DFT results

With LDA, we obtain for NbWS3Se [P3m1] a N(E) within ~0.2 eV of E_F of 0.449 states/eV per atom.
With PBEsol, we obtain for TiHgAg2O4 [#164] a N(E) within ~0.2 eV of E_F of 0.944 states/eV per atom.